| crystal | space group | method | longitudinal sound speed in the polycrystalline material [km s⁻¹] | v_t (polycrystal) [km s⁻¹] | Debye temperature from elastic constants [K] |
|---|---|---|---|---|---|
| TaAl12 | Im-3 | PET-OMat-S (machine-learned potential) | 5.910 | 3.071 | 395.4 |